Simulation summary

With PET-MAD-S 1.6 (machine-learned potential), we obtain for Ba2Sr2SSe3 (Pmmm) a modulus of rigidity (Hill average) of 27.64 GPa, an E_Hill of 68.28 GPa, a highest Γ-point phonon frequency of the simulation cell of 216.6 cm-1, an E_mix (ref. Ba4SSe3 and Sr4SSe3, both Pmmm) of 26.01 meV per atom, a VRH Poisson's ratio of 0.235 and a longitudinal sound velocity v_l (polycrystalline) of 4.199 km/s. With rev-vdW-DF2, we obtain for Hf2TaN3 (Immm) an electronic density of states near the Fermi level (within about 0.2 eV) of 0.304 states/eV per atom. With PET-OMat-S (machine-learned potential), we obtain for GaAl4As4Sb (I-4m2) an elastic constant C44 of 46.15 GPa, a VRH Poisson's ratio of 0.254, a Vickers hardness (empirical model) of 5.464 GPa, a longitudinal sound velocity v_l (polycrystalline) of 5.236 km/s, a transverse sound velocity v_t of the polycrystalline aggregate of 3.007 km/s and a Θ_D (elastic) of 340.7 K. With hybrid DFT (HSE06), we obtain for In4Se5S (Pm) (on the lattice of Sc4Se5S) (remark: without LO-TO splitting) a maximum zone-center phonon frequency (no LO-TO splitting) of 315 cm-1. Calculations on La2PdSi3 (Pmm2) with PET-MAD-S 1.6 (machine-learned potential) yield a volume of 22.0 Å3/atom. With DFT (r2SCAN), we obtain for Cs4Sr4AsPBi2 (I4mm) a mass per unit volume of 4.295 g/cm^3, a ⟨d_NN⟩ of 3.376 Å, a lattice constant a of 7.909 Å, a c lattice constant of 17.38 Å, a mean As–neighbor distance (4 nearest neighbors) of 3.171 Å and a mean P–neighbor distance (4 nearest neighbors) of 3.086 Å. With DFT (r2SCAN), we obtain for CoPdNi4 (P3m1) (ε_[11-20] = +2.4%, uniaxial) a lattice constant a of 2.537 Å, a c lattice constant of 12.23 Å, a mass per unit volume of 9.594 g/cm^3, a ⟨d_NN⟩ of 2.456 Å, a distance from palladium to the closest atom in its first coordination shell of 2.537 Å and a longest Pd–neighbour distance in the first coordination sphere of 2.654 Å. With DFT-PBEsol, we obtain for WNi2Au (P4/mmm) (keeping the WNi2Cu lattice) a (ρλ)_ab of 7.411 10⁻¹⁶ Ω m² and a ρλ product along [001] of 10.40 10⁻¹⁶ Ω m².